Relaxed structures from a DFT study of Hf on Si's site near the interface of pseudomorphic Si0.75Ge0.25 on Si(001)

They can include metastable forms and reference structures, such as a clean host or a free molecule. Learned potentials proposed many of the starting structures, and made any amorphous part.

A periodic cell (Ge30HfSi209, charge +1, net moment 1 μB), relaxed in r2SCAN:
240
Lattice="12.174 0 0 0 12.174 0 0 0 32.9198" pbc="T T T"
Si 7.913 0.606 0.684
Si 11.563 1.862 0.689
Si 3.038 3.041 0.708
Si 6.679 4.294 0.687
Ge 10.344 5.484 0.709
Si 1.829 6.693 0.707
Si 5.468 7.933 0.705
Ge 9.12 9.142 0.711
Ge 0.627 10.317 0.688
Si 4.266 11.573 0.71
Ge 0.008 0.037 2.083
Si 3.656 1.227 2.075
Ge 7.306 2.454 2.077
Si 10.968 3.647 2.099
Si 2.405 4.862 2.058
Si 6.101 6.119 2.053
Si 9.747 7.32 2.115
Si 1.228 8.492 2.104
Si 4.85 9.751 2.082
Si 8.467 10.989 2.083
Ge 4.246 5.512 3.436
Si 7.907 6.725 3.432
Si 1.861 0.625 3.46
Si 5.466 1.814 3.455
Si 9.161 3.048 3.463
Si 0.603 4.29 3.455
Si 11.578 7.909 3.469
Si 3.036 9.153 3.464
Si 6.662 10.372 3.452
Ge 10.302 11.584 3.489
Si 6.082 0.025 4.834
Ge 8.525 4.894 4.845
Si 3.604 7.338 4.838
Si 7.28 8.539 4.778
Si 10.966 9.728 4.819
Si 2.459 10.996 4.822
Si 9.716 1.269 4.879
Ge 1.207 2.451 4.862
Ge 4.865 3.645 4.871
Si 0.001 6.096 4.85
Si 7.883 0.678 6.208
Si 10.377 5.484 6.237
Si 1.817 6.706 6.222
Ge 5.473 7.907 6.199
Ge 9.119 9.11 6.18
Ge 0.612 10.39 6.215
Si 4.256 11.643 6.198
Si 11.532 1.843 6.257
Si 3.028 3.069 6.277
Si 6.703 4.275 6.256
Si 12.161 0.05 7.637
Si 3.651 1.256 7.624
Si 7.292 2.47 7.623
Si 10.951 3.669 7.622
Si 2.421 4.899 7.615
Si 6.072 6.077 7.617
Si 9.697 7.278 7.584
Si 1.199 8.528 7.578
Ge 4.875 9.815 7.59
Ge 8.544 11.021 7.584
Si 1.826 0.648 8.981
Si 5.468 1.891 8.996
Si 9.127 3.052 8.987
Si 0.603 4.289 8.984
Si 4.254 5.472 8.979
Si 7.898 6.679 8.96
Ge 11.517 7.955 8.96
Ge 3.003 9.177 8.994
Si 6.719 10.412 8.96
Si 10.367 11.601 9.021
Si 1.221 2.469 10.345
Si 8.494 4.872 10.337
Si 12.147 6.118 10.321
Ge 7.338 8.576 10.318
Ge 6.109 0.056 10.373
Si 9.714 1.238 10.371
Si 4.847 3.695 10.403
Ge 3.657 7.299 10.391
Si 10.949 9.787 10.404
Si 2.376 11.02 10.381
Ge 10.321 5.525 11.735
Si 1.741 6.75 11.7
Si 5.52 7.985 11.712
Si 7.931 0.655 11.796
Ge 11.577 1.806 11.75
Si 2.992 3.094 11.76
Si 6.701 4.32 11.752
Si 9.14 9.183 11.776
Si 0.608 10.36 11.766
Ge 4.223 11.62 11.772
Si 2.15 4.921 13.043
Si 7.276 2.489 13.143
Si 6.285 6.278 13.061
Si 9.756 7.371 13.144
Si 1.269 8.553 13.121
Si 3.582 1.285 13.168
Ge 10.883 3.646 13.177
Ge 4.876 9.746 13.187
Si 8.525 10.994 13.157
Si 0.003 12.143 13.163
Hf 4.474 4.815 14.065
Si 1.831 0.527 14.527
Si 0.551 4.21 14.549
Ge 11.609 7.945 14.509
Si 10.357 11.548 14.522
Ge 5.445 1.869 14.579
Si 9.051 3.057 14.554
Si 8.006 6.743 14.553
Si 3.081 8.98 14.558
Si 6.736 10.366 14.554
Si 3.759 6.987 15.706
Ge 9.714 1.208 15.918
Ge 1.231 2.377 15.925
Si 8.515 4.883 15.921
Ge 0.024 6.061 15.944
Si 7.314 8.528 15.92
Si 10.956 9.757 15.924
Si 2.456 10.86 15.879
Si 6.077 12.155 15.941
Si 4.888 3.611 16.243
Si 1.952 6.641 17.229
Si 5.452 7.821 17.19
Si 7.888 0.578 17.319
Si 11.56 1.797 17.325
Si 10.335 5.447 17.307
Si 9.143 9.113 17.282
Si 0.63 10.317 17.269
Si 4.247 11.507 17.274
Si 3.018 2.953 17.413
Si 6.789 4.24 17.391
Si 1.259 8.463 18.597
Si 4.874 9.656 18.595
Si 3.643 1.119 18.704
Si 7.35 2.393 18.712
Si 10.959 3.629 18.672
Si 2.439 4.847 18.678
Si 6.102 6.089 18.662
Si 9.745 7.287 18.651
Si 8.52 10.921 18.657
Si 0.01 12.131 18.655
Si 1.816 0.548 20.05
Si 5.486 1.787 20.024
Si 0.614 4.239 20.028
Si 4.28 5.449 20.019
Si 7.927 6.683 20.023
Si 11.601 7.876 19.981
Si 3.056 9.092 19.988
Si 6.686 10.293 19.988
Si 10.356 11.528 20.011
Si 9.166 3.001 20.059
Si 9.767 1.172 21.398
Si 1.224 2.405 21.379
Si 4.878 3.622 21.378
Si 8.53 4.848 21.38
Si 0.004 6.068 21.378
Si 3.659 7.279 21.369
Si 7.309 8.5 21.381
Si 10.974 9.698 21.357
Si 2.439 10.898 21.384
Si 6.094 12.126 21.364
Si 7.921 0.569 22.73
Si 3.051 3.019 22.735
Si 6.705 4.234 22.736
Si 10.355 5.46 22.738
Si 1.834 6.674 22.733
Si 5.483 7.888 22.734
Si 9.146 9.105 22.728
Si 0.613 10.307 22.739
Si 4.268 11.533 22.73
Si 11.585 1.796 22.751
Si 3.659 1.192 24.089
Si 7.312 2.404 24.087
Si 10.963 3.632 24.096
Si 2.439 4.849 24.092
Si 6.09 6.064 24.093
Si 9.743 7.284 24.097
Si 1.219 8.492 24.102
Si 4.876 9.715 24.095
Si 8.535 10.93 24.095
Si 0.015 12.143 24.101
Si 5.485 1.805 25.447
Si 1.838 0.589 25.456
Si 9.135 3.022 25.451
Si 0.614 4.246 25.455
Si 4.265 5.46 25.451
Si 7.917 6.677 25.453
Si 11.567 7.892 25.46
Si 3.049 9.114 25.453
Si 6.705 10.326 25.452
Si 10.358 11.548 25.457
Si 9.745 1.203 26.816
Si 1.223 2.421 26.812
Si 4.873 3.634 26.807
Si 8.522 4.85 26.811
Si 0.001 6.07 26.818
Si 3.655 7.289 26.809
Si 7.309 8.504 26.813
Si 10.961 9.724 26.817
Si 2.443 10.942 26.815
Si 6.091 12.157 26.809
Si 7.914 0.599 28.171
Si 11.571 1.821 28.174
Si 3.05 3.035 28.17
Si 6.695 4.247 28.171
Si 10.346 5.463 28.173
Si 1.83 6.689 28.171
Si 5.481 7.9 28.167
Si 9.134 9.122 28.174
Si 0.616 10.34 28.172
Si 4.267 11.556 28.174
Si 3.655 1.214 29.533
Si 7.3 2.425 29.533
Si 10.957 3.646 29.539
Si 2.439 4.866 29.528
Si 6.08 6.076 29.528
Si 9.735 7.293 29.527
Si 1.223 8.518 29.531
Si 4.875 9.728 29.525
Si 8.522 10.953 29.533
Si 0.006 12.17 29.529
Si 1.83 0.609 30.892
Si 5.476 1.826 30.9
Si 9.125 3.038 30.892
Si 0.617 4.264 30.891
Si 4.257 5.479 30.897
Si 7.903 6.695 30.884
Si 11.565 7.907 30.878
Si 3.055 9.125 30.889
Si 6.693 10.348 30.889
Si 10.353 11.572 30.886
Si 8.495 4.868 32.237
Si 0.019 6.1 32.244
Si 7.274 8.517 32.242
Si 10.951 9.738 32.22
Si 2.47 10.963 32.238
Si 9.741 1.22 32.258
Si 1.22 2.44 32.253
Si 4.856 3.656 32.261
Si 3.649 7.306 32.265
Si 6.085 12.173 32.257

A periodic cell (Ge30HfSi209, charge +1, net moment 1 μB), relaxed in r2SCAN:
240
Lattice="12.174 0 0 0 12.174 0 0 0 32.9198" pbc="T T T"
Si 7.924 0.605 0.69
Si 11.573 1.86 0.693
Si 3.048 3.037 0.712
Si 6.691 4.293 0.694
Ge 10.355 5.484 0.715
Si 1.839 6.689 0.709
Si 5.479 7.929 0.71
Ge 9.131 9.14 0.716
Ge 0.638 10.314 0.691
Si 4.281 11.567 0.716
Ge 0.026 0.035 2.086
Si 3.675 1.223 2.077
Ge 7.325 2.454 2.085
Si 10.986 3.646 2.102
Si 2.423 4.86 2.062
Si 6.121 6.117 2.061
Si 9.766 7.32 2.122
Si 1.244 8.488 2.107
Si 4.872 9.745 2.091
Si 8.486 10.988 2.089
Ge 4.268 5.503 3.441
Si 7.933 6.718 3.442
Si 1.884 0.614 3.46
Si 5.487 1.806 3.459
Si 9.186 3.044 3.471
Si 0.624 4.282 3.458
Si 11.601 7.905 3.477
Si 3.056 9.14 3.466
Si 6.69 10.358 3.463
Ge 10.325 11.577 3.493
Si 6.107 0.014 4.835
Si 3.633 7.328 4.843
Si 7.322 8.528 4.798
Si 10.996 9.727 4.83
Si 2.482 10.982 4.821
Si 9.751 1.264 4.884
Ge 1.242 2.442 4.858
Ge 4.892 3.636 4.877
Ge 8.56 4.89 4.856
Si 0.03 6.089 4.854
Si 7.917 0.662 6.2
Si 1.849 6.69 6.227
Ge 5.507 7.892 6.204
Ge 9.171 9.089 6.208
Ge 0.643 10.384 6.228
Si 4.279 11.623 6.192
Si 11.577 1.831 6.258
Si 3.056 3.058 6.282
Si 6.736 4.262 6.258
Si 10.418 5.472 6.252
Si 3.678 1.232 7.615
Si 7.334 2.45 7.613
Si 11.02 3.656 7.626
Si 2.459 4.888 7.628
Si 6.111 6.064 7.622
Si 9.768 7.258 7.626
Si 1.228 8.511 7.578
Ge 4.902 9.8 7.59
Ge 8.578 11.012 7.588
Si 0.036 0.051 7.654
Si 1.869 0.662 9.012
Si 5.501 1.861 8.965
Si 9.191 3.017 8.953
Si 0.658 4.277 9.021
Si 4.297 5.455 8.986
Si 7.945 6.656 8.966
Ge 11.608 7.908 9.027
Ge 3.026 9.157 8.987
Si 6.748 10.399 8.955
Si 10.408 11.585 9.019
Si 8.581 4.828 10.297
Ge 7.359 8.561 10.31
Ge 6.137 0.041 10.367
Si 9.772 1.224 10.367
Si 1.319 2.495 10.409
Si 4.888 3.644 10.37
Si 0.105 6.083 10.433
Ge 3.665 7.284 10.392
Si 10.975 9.768 10.404
Si 2.394 10.996 10.367
Si 6.789 4.196 11.643
Ge 10.37 5.502 11.736
Si 5.535 7.955 11.69
Ge 4.238 11.589 11.75
Si 7.981 0.625 11.775
Ge 11.628 1.82 11.75
Si 3.103 3.146 11.838
Si 9.155 9.164 11.765
Si 0.622 10.356 11.763
Si 1.906 6.641 11.874
Si 6.203 6.08 12.849
Si 3.622 1.254 13.135
Si 7.367 2.454 13.117
Si 9.702 7.332 13.125
Si 1.234 8.532 13.109
Si 8.539 10.965 13.146
Ge 11.04 3.687 13.203
Ge 4.883 9.717 13.169
Si 0.02 12.15 13.163
Si 2.751 4.978 13.359
Si 1.825 0.625 14.518
Ge 5.528 1.729 14.489
Si 9.141 3.07 14.528
Si 0.774 4.319 14.518
Si 7.883 6.667 14.473
Ge 11.552 7.948 14.505
Si 2.978 9.209 14.527
Si 6.742 10.318 14.537
Si 10.359 11.555 14.513
Hf 4.918 5.698 14.995
Ge 9.709 1.211 15.91
Ge 1.198 2.449 15.923
Si 8.47 4.86 15.888
Ge 12.154 6.069 15.926
Si 7.273 8.475 15.882
Si 10.919 9.765 15.919
Si 2.394 11.005 15.903
Si 6.093 12.088 15.922
Si 4.813 3.39 16.019
Si 3.422 7.484 16.002
Si 7.871 0.577 17.299
Si 11.539 1.823 17.315
Si 6.656 4.215 17.273
Si 10.283 5.459 17.286
Si 5.417 7.918 17.258
Si 9.097 9.105 17.267
Si 0.58 10.355 17.277
Si 4.233 11.551 17.271
Si 3.001 2.977 17.388
Si 1.747 6.711 17.393
Si 6.037 6.072 18.618
Si 9.708 7.296 18.644
Si 4.833 9.736 18.649
Si 8.488 10.928 18.648
Si 3.619 1.158 18.706
Si 7.283 2.413 18.658
Si 10.916 3.648 18.657
Si 2.415 4.859 18.68
Si 1.149 8.551 18.699
Si 12.146 12.165 18.66
Si 1.79 0.57 20.047
Si 5.457 1.812 20.025
Si 9.104 3.026 20.022
Si 0.575 4.253 20.019
Si 4.242 5.47 20.022
Si 7.874 6.687 19.989
Si 11.51 7.915 20.038
Si 3.014 9.123 20.021
Si 6.666 10.334 20.013
Si 10.318 11.545 20.011
Si 9.715 1.2 21.376
Si 1.189 2.424 21.377
Si 4.85 3.643 21.38
Si 8.488 4.865 21.363
Si 12.145 6.083 21.379
Si 3.628 7.299 21.378
Si 7.271 8.507 21.369
Si 10.913 9.737 21.396
Si 2.408 10.934 21.404
Si 6.069 12.163 21.381
Si 7.896 0.595 22.742
Si 11.543 1.813 22.738
Si 3.021 3.038 22.733
Si 6.677 4.254 22.738
Si 10.318 5.471 22.73
Si 1.803 6.688 22.736
Si 5.455 7.905 22.738
Si 9.092 9.121 22.744
Si 4.243 11.56 22.743
Si 0.579 10.328 22.751
Si 3.634 1.216 24.097
Si 7.289 2.429 24.096
Si 10.933 3.646 24.092
Si 2.416 4.865 24.095
Si 6.069 6.082 24.098
Si 9.717 7.296 24.097
Si 1.196 8.509 24.106
Si 4.854 9.735 24.1
Si 8.498 10.949 24.107
Si 12.155 12.167 24.101
Si 1.811 0.607 25.457
Si 5.464 1.823 25.455
Si 9.116 3.036 25.457
Si 0.59 4.257 25.452
Si 4.245 5.473 25.455
Si 7.898 6.688 25.458
Si 11.546 7.903 25.461
Si 3.028 9.127 25.456
Si 6.677 10.343 25.465
Si 10.333 11.558 25.461
Si 6.072 0 26.819
Si 9.728 1.215 26.82
Si 1.206 2.437 26.815
Si 4.859 3.651 26.814
Si 8.508 4.863 26.818
Si 12.16 6.081 26.82
Si 3.641 7.303 26.813
Si 7.296 8.518 26.818
Si 10.947 9.735 26.819
Si 2.425 10.958 26.815
Si 7.902 0.608 28.177
Si 11.559 1.828 28.179
Si 3.037 3.045 28.174
Si 6.685 4.256 28.177
Si 10.337 5.471 28.178
Si 1.819 6.696 28.173
Si 5.471 7.908 28.172
Si 9.123 9.13 28.178
Si 0.604 10.348 28.174
Si 4.25 11.567 28.179
Si 0.003 0.003 29.534
Si 3.648 1.224 29.539
Si 7.296 2.434 29.54
Si 10.953 3.654 29.544
Si 2.434 4.875 29.532
Si 6.076 6.086 29.534
Si 9.731 7.302 29.532
Si 1.219 8.526 29.534
Si 4.87 9.738 29.529
Si 8.518 10.961 29.537
Si 1.829 0.612 30.899
Si 5.475 1.829 30.906
Si 9.125 3.042 30.898
Si 0.617 4.267 30.895
Si 4.257 5.482 30.902
Si 7.904 6.699 30.889
Si 11.566 7.911 30.882
Si 3.055 9.127 30.893
Si 6.693 10.351 30.893
Si 10.352 11.575 30.89
Si 8.501 4.873 32.243
Si 0.025 6.103 32.247
Si 7.281 8.521 32.247
Si 10.958 9.741 32.225
Si 2.479 10.965 32.244
Si 6.092 0.002 32.262
Si 9.747 1.223 32.263
Si 1.226 2.444 32.257
Si 4.864 3.66 32.267
Si 3.656 7.309 32.269

A periodic cell (Ge30HfSi209, charge +2), relaxed in r2SCAN:
240
Lattice="12.174 0 0 0 12.174 0 0 0 32.9198" pbc="T T T"
Si 7.918 0.59 0.686
Si 11.565 1.846 0.691
Si 3.04 3.022 0.71
Si 6.681 4.276 0.689
Ge 10.344 5.465 0.711
Si 1.831 6.676 0.706
Si 5.471 7.916 0.703
Ge 9.123 9.125 0.71
Ge 0.631 10.301 0.688
Si 4.272 11.556 0.712
Ge 0.018 0.015 2.083
Si 3.664 1.203 2.077
Ge 7.311 2.431 2.08
Si 10.969 3.622 2.103
Si 2.409 4.84 2.057
Si 6.107 6.097 2.051
Si 9.751 7.296 2.113
Si 1.233 8.47 2.101
Si 4.86 9.727 2.083
Si 8.477 10.966 2.084
Ge 4.253 5.478 3.432
Si 7.914 6.692 3.431
Si 1.871 0.59 3.461
Si 5.475 1.778 3.459
Si 9.164 3.011 3.471
Si 0.608 4.257 3.453
Si 11.584 7.875 3.464
Si 3.045 9.117 3.458
Si 6.676 10.335 3.455
Ge 10.315 11.551 3.489
Ge 8.533 4.859 4.846
Si 0.01 6.059 4.845
Si 3.616 7.299 4.832
Si 7.3 8.497 4.783
Si 10.98 9.687 4.817
Si 2.472 10.95 4.819
Si 6.095 12.152 4.837
Si 9.726 1.222 4.885
Ge 1.221 2.414 4.856
Ge 4.875 3.607 4.869
Si 7.895 0.613 6.218
Si 11.549 1.796 6.25
Si 10.389 5.439 6.235
Si 1.829 6.655 6.215
Ge 5.485 7.856 6.193
Ge 9.143 9.059 6.189
Ge 0.627 10.333 6.212
Si 4.266 11.586 6.197
Si 3.04 3.022 6.274
Si 6.712 4.224 6.256
Si 3.662 1.195 7.61
Si 7.312 2.409 7.614
Si 10.971 3.62 7.609
Si 2.437 4.851 7.612
Si 6.086 6.028 7.613
Si 9.735 7.225 7.599
Si 1.218 8.462 7.58
Ge 4.891 9.749 7.593
Ge 8.555 10.945 7.608
Si 12.172 12.162 7.619
Si 1.829 0.583 8.956
Si 5.482 1.818 8.972
Si 9.153 2.99 8.967
Si 0.624 4.222 8.979
Si 4.275 5.399 8.978
Si 7.921 6.609 8.951
Ge 11.561 7.894 8.994
Ge 3.011 9.123 9.002
Si 6.712 10.338 8.989
Si 10.388 11.545 9.021
Si 1.231 2.389 10.319
Si 8.532 4.806 10.311
Ge 7.391 8.487 10.339
Si 9.736 1.182 10.36
Si 4.876 3.607 10.374
Si 12.17 6.023 10.354
Ge 3.682 7.224 10.408
Si 10.97 9.732 10.411
Si 2.379 10.96 10.368
Ge 6.128 12.168 10.379
Ge 11.588 1.764 11.741
Si 3.029 2.961 11.69
Si 6.741 4.207 11.691
Ge 10.319 5.481 11.744
Si 7.955 0.608 11.783
Si 1.777 6.6 11.777
Si 5.585 7.838 11.773
Si 9.163 9.151 11.795
Si 0.626 10.315 11.774
Ge 4.219 11.548 11.752
Si 7.316 2.433 13.12
Si 9.748 7.333 13.142
Si 1.261 8.488 13.15
Si 3.609 1.205 13.152
Ge 10.917 3.616 13.173
Si 2.39 4.648 13.157
Si 6.273 5.941 13.174
Ge 4.91 9.689 13.196
Si 8.535 10.966 13.156
Si 0.009 12.107 13.17
Hf 3.858 6.697 13.612
Si 1.818 0.566 14.518
Ge 5.43 1.943 14.508
Si 9.061 3.071 14.543
Si 0.577 4.221 14.533
Si 7.975 6.74 14.549
Ge 11.575 7.939 14.538
Si 10.349 11.557 14.528
Si 3.029 9.121 14.62
Si 6.737 10.398 14.568
Si 4.805 3.896 15.798
Si 6.064 0.052 15.914
Ge 9.712 1.23 15.913
Ge 1.217 2.406 15.934
Si 8.522 4.902 15.918
Ge 0.023 6.062 15.945
Si 7.314 8.553 15.92
Si 10.945 9.778 15.932
Si 2.421 10.969 15.956
Si 3.684 7.234 16.124
Si 3.075 3.154 17.235
Si 6.641 4.356 17.222
Si 7.863 0.633 17.3
Si 11.538 1.842 17.326
Si 10.323 5.483 17.312
Si 5.517 7.989 17.339
Si 9.127 9.155 17.293
Si 0.586 10.368 17.303
Si 4.261 11.604 17.281
Si 1.802 6.731 17.386
Si 3.661 1.286 18.612
Si 7.259 2.493 18.61
Si 12.165 0.023 18.666
Si 10.941 3.671 18.673
Si 2.428 4.886 18.692
Si 6.09 6.127 18.672
Si 9.733 7.327 18.658
Si 1.19 8.569 18.698
Si 4.872 9.801 18.683
Si 8.505 10.982 18.655
Si 1.829 0.664 19.989
Si 5.468 1.873 20.001
Si 9.092 3.079 19.998
Si 0.589 4.284 20.033
Si 4.26 5.513 20.028
Si 7.914 6.729 20.029
Si 11.54 7.944 20.037
Si 3.038 9.171 20.025
Si 6.695 10.391 20.038
Si 10.331 11.591 20.016
Si 6.083 0.047 21.378
Si 9.714 1.248 21.364
Si 1.209 2.459 21.381
Si 4.863 3.683 21.383
Si 8.512 4.895 21.382
Si 12.163 6.115 21.387
Si 3.646 7.338 21.383
Si 7.297 8.552 21.387
Si 10.935 9.772 21.388
Si 2.436 11.007 21.366
Si 7.905 0.64 22.741
Si 11.547 1.851 22.727
Si 3.035 3.071 22.738
Si 6.689 4.285 22.742
Si 10.339 5.499 22.742
Si 1.819 6.725 22.739
Si 5.471 7.94 22.742
Si 0.602 10.386 22.725
Si 4.256 11.602 22.734
Si 9.118 9.158 22.75
Si 12.16 0.027 24.093
Si 3.644 1.246 24.099
Si 7.3 2.46 24.104
Si 10.95 3.672 24.098
Si 2.428 4.895 24.097
Si 6.08 6.11 24.1
Si 9.731 7.325 24.1
Si 1.211 8.555 24.089
Si 4.863 9.769 24.094
Si 8.51 10.984 24.104
Si 1.816 0.632 25.452
Si 5.472 1.844 25.457
Si 9.127 3.06 25.461
Si 0.604 4.28 25.455
Si 4.255 5.496 25.456
Si 7.908 6.712 25.459
Si 11.561 7.935 25.452
Si 3.037 9.155 25.451
Si 6.686 10.368 25.459
Si 10.34 11.585 25.459
Si 6.078 0.017 26.818
Si 9.735 1.234 26.822
Si 1.213 2.454 26.817
Si 4.865 3.668 26.815
Si 8.516 4.882 26.819
Si 12.169 6.106 26.814
Si 3.646 7.324 26.809
Si 7.3 8.537 26.815
Si 10.951 9.755 26.816
Si 2.427 10.977 26.811
Si 7.906 0.617 28.176
Si 11.564 1.84 28.178
Si 3.042 3.055 28.175
Si 6.69 4.267 28.176
Si 10.344 5.486 28.173
Si 1.825 6.709 28.171
Si 5.474 7.92 28.168
Si 9.126 9.142 28.175
Si 0.607 10.359 28.172
Si 4.252 11.577 28.176
Si 0.002 0.009 29.532
Si 3.649 1.229 29.538
Si 7.296 2.438 29.537
Si 10.954 3.662 29.541
Si 2.434 4.881 29.53
Si 6.076 6.091 29.53
Si 9.731 7.309 29.529
Si 1.218 8.532 29.531
Si 4.868 9.743 29.525
Si 8.518 10.966 29.535
Si 1.827 0.61 30.896
Si 5.474 1.827 30.904
Si 9.124 3.04 30.893
Si 0.616 4.266 30.893
Si 4.256 5.48 30.899
Si 7.902 6.696 30.885
Si 11.563 7.909 30.88
Si 3.052 9.126 30.89
Si 6.69 10.349 30.889
Si 10.35 11.573 30.888
Si 8.494 4.863 32.238
Si 0.018 6.095 32.246
Si 7.275 8.513 32.241
Si 10.953 9.734 32.221
Si 2.473 10.959 32.24
Si 9.742 1.217 32.26
Si 1.22 2.437 32.255
Si 4.856 3.651 32.264
Si 3.649 7.303 32.265
Si 6.087 12.168 32.258
